With r²SCAN, we obtain for Nb3Ni (space group Pm-3n) a density of states N(E) averaged over approximately EF ± 0.4 eV of 1.082 states/eV per atom, a Voigt–Reuss–Hill shear modulus of 84.35 GPa, an aggregate Young's modulus Y (VRH) of 220.6 GPa, an elastic tensor component C11 of 362.5 GPa, an elastic tensor component C12 of 105.8 GPa and an elastic tensor component C44 of 63.28 GPa.
Calculations on SrMgAg2Zn2 (space group P-3m1) with BEEF-vdW (remark: doubtful: it includes the strain energy of another functional's geometry) yield a formation enthalpy of -0.22 eV/atom.
Calculations on In2Ga4Te5Se (space group Cm) with PET-OMAD-S+D3(BJ) (machine-learned potential) yield a mean atomic volume of 28.3 Å^3/atom.
Calculations on an isolated sheet of In3SeF7 (space group P3m1) (1-layer slab) with HSE06+D3 (remark: doubtful) yield an electron affinity (EA) of 4.03 eV.
With r²SCAN, we obtain for Au2Rh2Ge2Se7S (space group Cm) a mean atomic volume of 21.2 Å^3/atom.
Calculations on TaPt5 (space group C2/m) with r2SCAN+SOC (remark: doubtful: it includes the strain energy of another functional's geometry) yield a formation enthalpy of -0.54 eV/atom.
Calculations on HfZr2Ti5N4 (space group Pmm2) with HSE yield a density of states N(E) averaged over approximately EF ± 0.4 eV of 0.368 states/eV per atom.
With rVV10, we obtain for neutral V_{In} (site 6 of 8) in In8Te4Se3S (space group Pm) (32-atom simulation cell) a theoretical energy gap between occupied and unoccupied states of 0.000 eV.
Calculations on Fe_{Cu} in Pd2Cu (space group I4/mmm) (on 1 of 9 sublattice sites) with r²SCAN yield a density of states N(E) averaged over approximately EF ± 0.4 eV of 0.903 states/eV per atom, a spin polarisation in the vicinity of the Fermi level of -9.80 % and a maximum site-projected spin moment of 3.615 μB.
With HSE, we obtain for the (11-20) PbS surface (space group P63/mmc) (4.1 Å thin film) an electron affinity (EA) of 3.11 eV. As measured, PbS (Fm-3m) has an electron affinity of 4.6 eV (300 K).
Calculations on Mg_{Pt} in L12 PtNi3 (on 1 of 8 sublattice sites) with PBEsol+DMFT yield a largest screened d-shell local moment in the paramagnetic phase of 0.316 μB and a maximum instantaneous local moment of a d shell of 1.052 μB.
Calculations on Co5NiAl6 (space group Immm) with v2-sregTM yield a spin polarisation in the vicinity of the Fermi level of 37.92 % and a maximum site-projected spin moment of 0.455 μB.